Computed values

AgCo3Nb2 in Ama2, (0 1 0)-oriented surface, 12.4 Å thick layer by HSE06 => density of states within about 0.2 eV of the Fermi energy 0.682 states/eV per atom
MoVAs4 in Cm, (0 1 0)-oriented surface, 8.2 Å thick layer by HSE06 => density of states within about 0.2 eV of the Fermi energy 0.193 states/eV per atom
SnZn2Au8 in C2/m, (1 0 0)-oriented surface, 7.1 Å thick layer by HSE06 => density of states within about 0.2 eV of the Fermi energy 0.243 states/eV per atom
Zn5AgSc4 in P4/mmm by PBEsol => density of states within about 0.2 eV of the Fermi energy 0.739 states/eV per atom, G_H 46.71 GPa, E_Hill 119.0 GPa, c11 117.9 GPa, c12 75.28 GPa, c13 69.37 GPa
InNiMg in Pnma, (0 1 0)-oriented surface, 10.7 Å thick layer by HSE06 => density of states within about 0.2 eV of the Fermi energy 0.394 states/eV per atom
Ni2BaSi in Pmmn, (1 0 0)-oriented surface, 4.0 Å thick layer by LDA (remark: doubtful) => density of states within about 0.2 eV of the Fermi energy 0.501 states/eV per atom
Hf2Mn3Ge in P63/mmc, (10-10) surface, 4.3 Å film by PBEsol+SOC (remark: doubtful) => density of states within about 0.2 eV of the Fermi energy 1.860 states/eV per atom, largest on-site spin moment 0.119 Bohr magnetons, largest single-atom μ_orb (magnitude) 0.002 Bohr magnetons
CuTi2H2 in I4/mmm, (1 0 0)-oriented surface, 7.8 Å thick layer by HSE06 => density of states within about 0.2 eV of the Fermi energy 0.354 states/eV per atom
Y2PtIn in P4/mmm, (110) surface, 10.0 Å film by PBEsol => density of states within about 0.2 eV of the Fermi energy 0.677 states/eV per atom
CaPt2GeSi in P4/nmm, (100) surface, 10.6 Å film by r2SCAN => density of states within about 0.2 eV of the Fermi energy 0.371 states/eV per atom
RuU2C2 in I4/mmm by PBEsol+SOC => density of states within about 0.2 eV of the Fermi energy 1.953 states/eV per atom, largest on-site spin moment 0.077 Bohr magnetons, largest single-atom μ_orb (magnitude) 0.072 Bohr magnetons
Al4La3Ge2 in C2/m, (0 1 0)-oriented surface, 8.6 Å thick layer by HSE06 => density of states within about 0.2 eV of the Fermi energy 0.410 states/eV per atom
SnPt2 in I4/mmm, (1 0 0)-oriented surface, 5.9 Å thick layer by r2SCAN+SOC => density of states within about 0.2 eV of the Fermi energy 0.499 states/eV per atom
Ag3Pt2 in R-3m, (10-11)-oriented surface, 9.6 Å thick layer by r2SCAN => density of states within about 0.2 eV of the Fermi energy 0.469 states/eV per atom
Sn2AsTe in R3m, (11-20)-oriented surface, 8.2 Å thick layer by SCAN+rVV10 => density of states within about 0.2 eV of the Fermi energy 0.191 states/eV per atom
AgTeSe4 in P2/c, (0 1 0)-oriented surface, 7.9 Å thick layer by PBEsol => density of states within about 0.2 eV of the Fermi energy 0.413 states/eV per atom
Mg3Pt7 in C2/m, (100) surface, 6.9 Å film by HSE06 => density of states within about 0.2 eV of the Fermi energy 0.537 states/eV per atom
ZrPd2Zn2 in P4/mbm, (101) surface, 10.6 Å film by HSE06 => density of states within about 0.2 eV of the Fermi energy 0.411 states/eV per atom
Ga2ZnCuLa in I-4m2, (1 0 0)-oriented surface, 8.5 Å thick layer by LDA => density of states within about 0.2 eV of the Fermi energy 0.657 states/eV per atom
gallium antimonide in I-4m2 by r2SCAN => density of states within about 0.2 eV of the Fermi energy 0.366 states/eV per atom, average Fermi velocity 12.62 10⁵ m/s
Nb2Rh in I4/mcm, (101) surface, 8.0 Å film by vdW-DF-C09 => density of states within about 0.2 eV of the Fermi energy 1.192 states/eV per atom
WNb in Cmmm, (0 1 0)-oriented surface, 4.5 Å thick layer by WC => density of states within about 0.2 eV of the Fermi energy 1.231 states/eV per atom
CuPd2Ta in I4/mmm, (1 0 0)-oriented surface, 7.7 Å thick layer by mBEEF => density of states within about 0.2 eV of the Fermi energy 0.751 states/eV per atom
SnAu3In in Pmmn, (0 0 1)-oriented surface, 9.8 Å thick layer by r2SCAN => density of states within about 0.2 eV of the Fermi energy 0.321 states/eV per atom
Zn4Au3Rh2 in P-3m1, (10-10)-oriented surface, 14.8 Å thick layer by r2SCAN+D3(BJ)+SOC => density of states within about 0.2 eV of the Fermi energy 0.330 states/eV per atom
NiAu2Zn3, (101) film, about 9 Å thick (on the ordered crystal's own axes), with Pt for the outermost Au by PBEsol (remark: doubtful) => density of states within about 0.2 eV of the Fermi energy 0.354 states/eV per atom
RhIrW, (010)-oriented film, around 9 Å in thickness, indices relative to the ordered structure's axes by r2SCAN => density of states within about 0.2 eV of the Fermi energy 1.044 states/eV per atom
TaHf2S3Se3 in R3 by rVV10 => density of states within about 0.2 eV of the Fermi energy 0.427 states/eV per atom
VTi in P4/nmm by LDA => density of states within about 0.2 eV of the Fermi energy 1.606 states/eV per atom, average Fermi velocity 2.847 10⁵ m/s
Au6RhZr2 in C2/m, (0 0 1)-oriented surface, 12.5 Å thick layer by WC => density of states within about 0.2 eV of the Fermi energy 0.538 states/eV per atom
Pd2BaSb2, (100)-oriented film, ~7 Å thick by vdW-DF3-opt1 => density of states within about 0.2 eV of the Fermi energy 0.716 states/eV per atom
AgCu3Al2 in P3m1 by HSE06 => density of states within about 0.2 eV of the Fermi energy 0.247 states/eV per atom